First-principles data

formula & space group & case & method & result \\
\hline
cubic Co24Pt5 & I-43m & B interstitial & DFT (r2SCAN) & Eb of one added B atom 0.00 eV; relaxation volume of one B interstitial 5.3 Å3; net spin moment change of the simulation cell after inserting one boron atom -1.24 μB \\
cubic Ta6OsPt & Pm-3 & - & DFT (r2SCAN) & net spin moment 0.00 μB per atom \\